Calculated properties

amorphous Ga-Zn oxide (Ga:Zn = 1:2), Zn atom (neighbours O at 1.95, 2.00, 2.05, 2.13 and 2.26 Å; nearest metal Zn at 2.95 Å), defect-free, quenched sample 4; HSE06 ΔSCF on r²SCAN geometries (remark: not checked against measurements; a learned potential made the glass); zinc 2p core-level binding energy minus its mean value in the film without defects: -0.15 eV
clean h-La$_2$O$_3$(0001) surface, Si atom (bonded to 3 C and Cl) of intact adsorbed SiMe3Cl, coverage 0.83 per nm²; r²SCAN on r²SCAN+rVV10 geometries (remark: at best metastable, as a reacted form is lower); Bader charge on Si in the ground state: 2.80 e
lone molybdenum adatom on suspended monolayer 1H-WS$_2$ with one W vacancy and its entire first S coordination shell of six atoms also vacant; rev-vdW-DF2 on r²SCAN+rVV10 geometries (remark: not checked against measurements; the empty opening is metastable; assumes that the spin changes freely; leaving the opening costs more); through-plane migration barrier across the sheet from the deepest site: 0.32 eV
cleavage of CH$_3$CHCHC* into CH$_2$CHCHC* and H* on Al/Cu-terminated η2-CuAl(001) (setting with b shortest and a longest); rev-vdW-DF2 (remark: this method missed its lab check); E$_a$ from the adsorbed reactant: 1.04 eV
baddeleyite-type HfO$_2$, $\mathrm{Ba_{Hf}}$–$\mathrm{Ta_{Hf}}$ center, net spin 1 μB at charge -2 and 2 μB at charge -3; DD-r²SCAN (remark: the spin is unsure; the pair isn't bound at some charges); (2−/3−) thermodynamic transition level above the valence band edge: 6.08 eV; (2−/3−) thermodynamic transition level below the conduction band edge: 0.50 eV
interstitial Cu at the Σ5 (310)[001] symmetric tilt grain boundary in rock-salt TiN, one solute atom per 0.57 nm²; r2SCAN (remark: not checked against measurements); effect of solute on work of separation, per solute atom, Rice-Wang (positive = cohesion-enhancing, negative = embrittling), ground-state solute site on either fracture surface: -0.88 eV; change in work of separation per unit area (solute at its most stable site on either fracture surface): -0.25 J/m^2; FS segregation energy of the solute from an interstitial site in bulk TiN, minimum-energy site on either fracture surface (negative = bound): -6.54 eV
Ti(0001) with 7.6 F per nm² on its terrace, etch step *TiF2 + *F → TiF3(g) (the Ti is an adatom, and takes F from the terrace), 1.19 nm² cell; r²SCAN+rVV10 (remark: r2SCAN+rVV10's magnetism here may be an artefact); r(Ti-F) at the TS, bond formed: 2.89 angstrom; Ti-F distance at the transition state, a bond that the reaction breaks, shorter of two: 2.82 angstrom; Ti–F distance at the saddle point, longer of two bonds broken by the reaction: 3.84 angstrom; lower bound on the magnitude of the transition-state imaginary frequency: 106 cm-1
tetragonal KNbO$_3$(001) thin film (space group P4mm) with gold (001) top and bottom electrodes shorted together, 16 cation planes thick, ending in NbO2 below and KO above, fcc Au strained to fit the film, abrupt single-domain model, polarized toward the top interface; RPBE on r²SCAN+rVV10 geometries (remark: the same calculation in HSE06 missed its lab check; sensitive to the k-mesh; a band edge is near the Fermi level in r2SCAN+rVV10, so carriers may spill into the film); electron injection barrier at the electrode from which the polarization points away: 0.04 eV; electron Schottky barrier height with polarization pointing toward the interface: 1.13 eV; p-type Schottky barrier with polarisation pointing away from the interface: 1.61 eV; hole barrier height for polarization directed toward the interface: 0.52 eV
CdS (F-43m), in tension along [100], other stresses relaxed; PBEsol (remark: past the first instability in r2SCAN); true tensile stress at 25% strain: 12.5 GPa; true tensile stress at 27.5% strain: 14.1 GPa; true tensile stress at 30% strain: 15.6 GPa; true tensile stress at 32.5% strain: 17.1 GPa; true tensile stress at 35% strain: 18.5 GPa; true tensile stress at 37.5% strain: 19.7 GPa
SiO$_2$(101) (α-cristobalite, 4.9 single silanols/nm²), band of the antisymmetric C-H stretch of CH3 bonded to C (2 modes per cell) at the reacting site before the step O-Hf(NEtMe)(OH)2* + H2O → O-Hf(OH)3* + HNEtMe (earlier: Hf(NEtMe)4 binds at O-H and loses NEtMe as HNEtMe, then H2O replaces the grafted group's NEtMe with OH, releasing HNEtMe (twice)), 1.6 nm² cell; r²SCAN+rVV10 (remark: not checked against measurements); I$_{IR}$ per cell (E ⊥ surface): 29 km/mol
Si(100)-2×1 slab with the dangling bond of every dimer atom saturated by one H, reaction Si-H* + SiH3Me → Si-SiH2Me* + H2 (ligand exchange on a hydrogen-ended surface), 1.18 nm² cell; transition-state theory on rev-vdW-DF2//r²SCAN+rVV10 (remark: not checked against measurements; a lower path may exist); decadic logarithm of the unimolecular rate constant (s⁻¹) for reaction of the adsorbed complex at 300 °C: -8.5; decadic logarithm of the unimolecular rate constant (s⁻¹) for reaction of the adsorbed complex at 400 °C: -5.5
Ru(0001) with no preadsorbed species, band of the antisymmetric C-H stretch of CH3 bonded to three Ru (4 modes per cell) at the reacting site before the step AlMe2* → AlMe* + Me* (earlier: AlMe3 monomer dissociates at its bond to Me), 1.0 nm² cell; rev-vdW-DF2 (remark: not checked against measurements; one Me had left the Al atom beforehand, which the equation doesn't show; other bonds also changed, which the equation doesn't show); I$_{IR}$ per cell (E ⊥ surface): 0.1 km/mol
reaction Ir(C2H4)2(Cp)* → Ir(cyclo[CCHCHCHCH])(C2H4)2* + H* on Ir(211) precovered with 7.7 CO per nm², 1.82 nm² cell; rev-vdW-DF2 (remark: this method missed its lab check on clean surfaces' barriers; the barrier may be far too high, as the top wasn't joined to the reactant; no saddle, as the path falls straight to the products); energy barrier of the proposed pathway from the adsorbed reactant: 1.18 eV
TaB$_2$ (P6/mmm), vacancy-assisted Zn migration, on Ta's site, paired with a vacancy of Ta; PBEsol on r²SCAN geometries (remark: not checked against measurements; an upper bound; activation energies built on it missed their lab check); migration barrier within the (001) plane: 5.57 eV; upper bound on the barrier to 3D long-range migration, E$_m$: 7.95 eV; maximum saddle-point energy of the dopant-moving jumps, with the lowest dopant–vacancy pair as zero: 0.09 eV
clean GaN(10$\bar{1}$0), surface Ga atom (bonded to 3 N, and to I of the adsorbate; 0.2 Å below the adsorbate-free surface's top heavy atom; one of 2 alike) beside intact adsorbed SiH2I2, coverage 1.01 per nm²; r²SCAN on r²SCAN+rVV10 geometries (remark: at best metastable, as a reacted form is lower); Bader charge on Ga in the ground state: 1.50 e; final-state Bader charge of Ga, including the core-hole charge: 1.74 e
additional N atom in a-TiN, mean over cells, without zero-point energy; RPBE on rescaled r²SCAN geometries (remark: not checked against measurements; a most stable site has a host atom moved to another place, and a lower one may have been missed; a learned potential made the glass); absorption energy per atom at the most stable site relative to N$_2$ gas: -1.63 eV
Hf(NH)F3* + H* -> Hf(NH)F2* + HF* on Hf/N-terminated HfN (100); r²SCAN+rVV10//rev-vdW-DF2 (remark: the same calculation in rev-vdW-DF2 missed its lab check; freeing the products takes more than this barrier; a much lower path may exist; no saddle, and the path may rise further; a reactant or product has no intact minimum); energy of the highest point on the proposed path relative to the reactants adsorbed separately: 3.45 eV
α-AlF3(01-12) at its fivefold site, reaction Al(OiPr)2* + F* → Al vacancy + AlF(OiPr)2(g) at a top Al atom (originally bonded to 5 F), 1.92 nm² cell; HSE06-D3(BJ)//r²SCAN+rVV10 (remark: not checked against measurements; a state may be metastable); E$_{des}$ of the etch product: 5.17 eV
zinc-blende GaSb (F-43m), vacancy of Ga, in its lowest form at each charge; HSE06 (remark: the spin is unsure; not checked against measurements); relaxation volume of the defect with charge -1, electron chemical potential at the VBM: -22.7 Å^3; charge-state -1 relaxation volume, Fermi level pinned to the conduction band edge: -47.3 Å^3; biaxial strain coefficient of the formation energy ((001) plane, tensile strain positive) in charge state -1, Fermi energy at the valence-band maximum: 88 meV/%; lowest slope of formation energy vs. tensile strain among defect orientations, uniaxial stress along [110], charge -1, Fermi level at the valence band maximum: 20 meV/%; max ∂E$_{form}$/∂ε for [110] uniaxial stress, tension positive, maximum taken over orientations, charge state q = -1, ε$_F$ = VBM: 66 meV/%
beta-Ga$_2$O$_3$ (C2/m), $\mathrm{Mo_{Ga}}$ defect, charge +2, spin 1/2, on the Ga site with 6 O at a mean 2.00 Å, about Cs symmetry, nucleus: Mo with 6 O at 1.90 to 2.09 Å, part of the defect and with the most spin; DD-PBE0 on HSE06 geometries (remark: transition-metal guests' couplings missed their lab check; the orbital term is left out, and may be large); A$_{iso}$(⁹⁵Mo): 80.8 MHz; anisotropic ⁹⁵Mo hyperfine constant b (A∥ = a + 2b): 35.1 MHz
amorphous InZnO_x (In/Zn = 2/1), O atom (bonded to 3 In and 1 Zn at 1.99 to 2.29 Å), defect-free, quenched sample 8; r²SCAN with semicore states (remark: such values missed their lab check; a learned potential made the glass); ¹⁷O C_Q: -1.95 MHz
amorphous InZnO_x (In/Zn = 1/2), Zn atom (neighbours O at 1.84, 1.92 and 1.93 Å; nearest metal Zn at 2.79 Å; 2.15 Å from the defect) at an O vacancy (charge +2; the missing O was bonded to 2 In and 2 Zn; nearest metals Zn at 2.2 Å, In at 2.5 Å, Zn at 2.6 Å, In at 2.6 Å and Zn at 3.3 Å); LAK on r²SCAN geometries (remark: such values missed their lab check; a learned potential made the glass); C_Q(⁶⁷Zn): 51.0 MHz; EFG asymmetry parameter η: 0.47
clean RuAl(110) surface, ordered monolayer of the carboxylic acid C19H38O2 (R-COOH → RCOO* + ½ H2, R = octadecyl), 5.32 molecules per nm², 2 per cell; optB88-vdW on rev-vdW-DF2 geometries (remark: not checked against measurements; r2SCAN+rVV10's magnetism here may be an artefact; noisy by about 0.05 eV); work function of the surface without the monolayer: 4.92 eV
Ge(110), with one H on each top Ge atom, etch step (*Ge)(*GeH)Ge(OH)2 + H2O(g) + NH3(g) → (*Ge)Ge(OH)3 + *GeH2 + NH3(g) (H2O breaking the Ge-Ge chain bond, with NH3 as the proton's relay; once the site has reacted with 1 H2O), 1.36 nm² cell; r²SCAN+rVV10; r(Ge–O) (newly formed bond, product): 1.80 angstrom; r(Ge–H) (newly formed bond, product): 1.52 angstrom
bare Rh(111) facet, reaction Cl* + AlMe2* → AlMe2Cl (ligand's removal by a reducing agent's fragment; following AlMe2Cl → AlMe2* + Cl*; the grafted Al is bonded to three Rh of the surface), 0.99 nm² cell; rev-vdW-DF2//r²SCAN+rVV10 (remark: not checked against measurements; its electronic state is in doubt; r2SCAN+rVV10's magnetism here may be an artefact); reaction energy to the separated products: 2.20 eV; reaction energy ΔE before by-product desorption, products adsorbed: 0.14 eV; desorption energy of the gaseous product: 2.06 eV
ordered Mg$_{0.25}$Zn$_{0.75}$Se (P$\bar{4}$3m), $\mathrm{C_{i}}$ defect, an ordered alloy; DD-RSH-CAM (remark: a lower state may be missing; a charge may not be stable; the guest may have taken a host atom's site; this method missed its lab check); (4+/3+) thermodynamic transition level above the valence band edge: 0.26 eV; (4+/3+) thermodynamic transition level below the conduction band edge: 3.11 eV; (3+/2+) thermodynamic transition level above the valence band edge: 0.39 eV; (3+/2+) thermodynamic transition level below the conduction band edge: 2.98 eV
H at the Σ9 symmetric tilt GB in bcc W with boundary plane (114) and tilt axis [1$\bar{1}$0], interstitial, 1.17 solute atoms per nm²; PBEsol + Landauer transport (remark: the same calculation in r2SCAN missed its lab check on pure metals' clean boundaries; may not be converged); solute-induced increase in specific grain boundary resistance: -0.010 fΩ m²; RA product: 1.21 fΩ m²; electron reflection coefficient R (mean): 53.6 %; specific Landauer conductance (per unit area): 0.4418 ×10¹⁵ S/m²
diffusion of the pair of substitutional Co and a vacancy on Ni sites along the Σ5 (310)[001] symmetric tilt grain boundary in CsCl-type NiAl; RPBE (remark: not checked against measurements); energy of the defect at the boundary minus that of the same defect in bulk NiAl: 0.02 eV
Mg diffusion along the coincidence interface of Cu(111) with O-terminated α-quartz SiO2(0001), matched at 4:1 surface cells, rotated by 0°, SiO2 strained by 2.8% and 2.8%; RPBE (remark: the same calculation in r2SCAN missed its lab check; an idealized interface; the defect probably lies lower away from the interface); activation enthalpy of diffusion in the [$\bar{1}$01] direction, including any defect formation enthalpy: 1.46 eV
monoclinic ZrO$_2$, $\mathrm{Fe_{Zr}}$ defect, net spin 5 μB at charge -1 and 4 μB at charge -2; HISS (remark: the carrier changes its orbital on the way; the host also self-traps holes; such barriers missed their lab check, and real ones can be far lower); classical barrier for hole capture at charge state -2 (configuration-coordinate diagram): 1.92 eV; Marcus barrier for hole capture in charge state -2: 1.71 eV
GaSb (F-43m) at a substitutional Tl doping level of 5.5×10²⁰ cm⁻³ (Ga-site dopant fraction x = 3.12%), periodic array of neutral dopants, at the undoped r2SCAN+rVV10 lattice, no spin-orbit coupling; TASK on r²SCAN geometries (remark: not checked against measurements); cell volume times rms matrix element of the dopant potential between conduction states separated by 0.89 Å⁻¹ and lying 0.14 eV from the band edge: 7 eV Å³
Si0.5Ge0.5(100), with OH on each dimer's Si and H on its Ge, on alternate sides of the row, B atom (bonded to 3 Cl, and to O of the surface) of intact adsorbed BCl3, coverage 0.82 per nm²; PBEsol ΔSCF on r²SCAN+rVV10 geometries (remark: its lab check passed, but had no case like this; one random arrangement of the alloy); binding energy E$_b$ of the boron 1s level with respect to the vacuum level of the surface without adsorbates (calibrated to one measured line): 197.83 eV